DFT results

## a single Ti adatom on Ru(0001) under 3% of biaxial tension
r²SCAN+rVV10 results
closest Ru separation at the energetically most favourable adsorption site: 2.37 Å
height above the topmost atom of the clean surface at the most stable adsorption site: 1.69 Å
q_Bader at the most stable adsorption site: 1.10 e
absolute value of the Hirshfeld-projected spin moment on the adatom, most stable site: 0.01 Bohr magnetons

## gaseous Mg(EtCp)(OH), name: (ethylcyclopentadienyl)(hydroxo)magnesium
ωB97X-D3(BJ) results
zero-point energy: 4.174 eV